Computed values

## a-Al₂O₃ (F coverage: 7.2 nm⁻²), reaction MoO2Cl2 → MoO2Cl* + Cl* at a full inhibitor layer of aniline (bound by aniline → aniline*; 0.9 per nm²), A = 1.11 nm², P = 10 Pa
transition-state theory on rev-vdW-DF2//r²SCAN+rVV10 results
remark: not checked against measurements; from a constrained structure, not a true saddle; one patch of a glass that a learned potential made; the constraint may raise the top; the slab has a lower form; with estimated vibrations
Arrhenius activation energy for reaction from the adsorbed state (400 °C): 0.65 eV
log10 k_fwd (k_fwd in s⁻¹, adsorbed reactant) at 400 °C: 8.4
log10(r_fwd / s⁻¹) per site at 400 °C, reverse reaction neglected: 0.4

## gaseous MoCp2Cl2, name: dichlorobis(cyclopentadienyl)molybdenum
ωB97M-V without VV10//ωB97X-D3(BJ) results
permanent dipole moment (PDM): 7.07 D

## SiO₂ (amorphous, dried, strained and exposed Si, free OH: 1.4/nm²), surface Si atom (bonded to H and 3 O; 1.4 Å below the adsorbate-free surface's top heavy atom) beside reacted SiH3(NiPr2) (split into C6H16NSi (on O) and H (on Si)), surface coverage 0.69 nm⁻²
HSE06 ΔSCF on r²SCAN+rVV10 geometries results
remark: its lab check passed, but had no case like this; one small patch, and a learned potential made the glass; the surface is metastable, as it has a lower form; other products may be lower
BE(Si 2p3/2) relative to E_vac of the surface prior to adsorption (single-line experimental calibration): 108.50 eV
silicon 2p3/2 core-electron binding energy shift (ΔCEBE) from the same level in the substrate: -0.35 eV

## reaction Ti(N(CH3)2)3Cp(NH)* → Ti(N(CH3)2)2Cp(NH)* + N(CH3)2* on N/Ti-terminated TiN(100)
harmonic transition-state theory on RPBE//rev-vdW-DF2 results
log10 of the forward rate coefficient in s⁻¹ at 200 °C: 13.0
log10 of the forward rate coefficient in s⁻¹ at 300 °C: 13.1
log10 of the forward rate coefficient in s⁻¹ at 400 °C: 13.1
log10 of the reverse reaction rate per site in s⁻¹ at unit coverages and 300 °C: -0.7

## electron-induced loss of a singly charged oxygen cation from gas-phase ZrOF leaving neutral ZrF and 2 free electrons
ωB97M-V//ωB97X-D3(BJ) results
remark: not checked against measurements; a ground state's spin is unsure
thermochemical threshold E_th(0 K): 21.31 eV

## gas-phase dissociative ionization e⁻ + Hf(CF3)(OMe)3 → Hf(CF3)(OMe)2⁺ (rearranged) + OCH3 + 2 e⁻
r²SCAN-D4//ωB97X-D3(BJ) results
remark: not checked against measurements
thermochemical threshold E_th(0 K): 10.08 eV

## D019 ZrNi₃, cell and coordinates from the r²SCAN meta-GGA
HSE06 + Boltzmann transport with a constant mean free path results
remark: not checked against measurements
transverse orbital magnetoresistance Δρ/ρ at Bλ = 100 T nm (averaged over three axes): 1.5 %
transverse orbital magnetoresistance Δρ/ρ at Bλ = 1000 T nm (averaged over three axes): 47 %
longitudinal orbital MR ratio [ρ(B) − ρ(0)]/ρ(0) at Bℓ = 100 T nm, three-axis mean: 0.55 %
longitudinal orbital MR ratio [ρ(B) − ρ(0)]/ρ(0) at Bℓ = 1000 T nm, three-axis mean: 11 %

## SiO₂/Si₀.₅Ge₀.₅(001) strained to Si, Si atom (bonded to 1 H at 1.48 Å, 2 Si at 2.37 to 2.40 Å and 1 Ge at 2.39 Å; 0.8 Å into the Si0.5Ge0.5 from the interface) in a stack
HSE06 results
remark: one small model of the interface; the alloy is an ordered stand-in
IAO partial charge on Si in the ground state: 0.12 e

## gas-phase reaction Cu(nacnac)(SMe2) → Cu(nacnac) + Me2S, nacnac: N,N'-dimethyl-2,4-pentanediiminato
PBE0-D3(BJ) results
remark: this method missed its lab check
enthalpy of bond dissociation at 298 K: 97.9 kJ/mol
entropy of reaction at 298 K and 1 bar: 152 J/(mol K)

## IrAl (Pm3̄m, no. 221), freestanding (110) thin film (t = 1.06 nm), 5-monolayer film, J ∥ [11̄0], 300 K
PBEsol + non-self-consistent spin-orbit coupling on rescaled r²SCAN geometries results
remark: not checked against measurements
Sharvin conductance per unit width with E_F shifted by -0.2 eV: 5.84 G₀/nm
Sharvin conductance per unit width with E_F shifted by -0.1 eV: 5.71 G₀/nm
Sharvin conductance per unit width with E_F shifted by +0.1 eV: 4.49 G₀/nm
Sharvin conductance per unit width with E_F shifted by +0.2 eV: 4.26 G₀/nm

## O vacancy near the amorphous Al₂O₃/amorphous InGa₃Zn₂O₈ interface, 0.3 Å into the amorphous InGa3Zn2O8 from interface 1, total charge +2, reaction: H in the O vacancy + H on a nearby anion → the vacancy + H2
HSE06 + transition-state theory with a kT/h prefactor results
remark: one path at one site in one model; not checked against measurements
log10(k_f/s⁻¹) with zero-point energy correction at 125 °C: -10.4
log10(k_f/s⁻¹) with zero-point energy correction at 400 °C: -0.7
log10 k_r (s⁻¹, ZPE-corrected, T = 125 °C): 5.3
log10 k_r (s⁻¹, ZPE-corrected, T = 400 °C): 8.6

## cyclo[CH(SiI₂)CHCHCHCH]* → Cp(ads) + SiI₂* on the Co/Si-terminated (100) surface of CoSi
rev-vdW-DF2 results
remark: the barrier may be far too high, as the path may not begin at the reactant's lowest pose
breaking Si-C bond distance at the TS: 2.69 angstrom
ν_imag of the transition state (magnitude, slab frozen): 82 1/cm
total net Bader charge of the adsorbed species in the TS geometry: -0.53 e
E_ZPE(TS) − E_ZPE(IS): -0.04 eV